Calculated properties

Formula; Symmetry; Case; Theory; N↑ − N↓ in the atom's Voronoi cell [electrons]
diamond cubic Si; Fd-3m; As on Si's site next to Pt on Si's site, charge 0, spin 1/2, about Cs symmetry, nucleus: Si with 4 Si at 2.35 to 2.36 Å, 3.85 Å from the atom with the most spin, mean of 2 alike; r2SCAN on HSE06 geometries; 0.040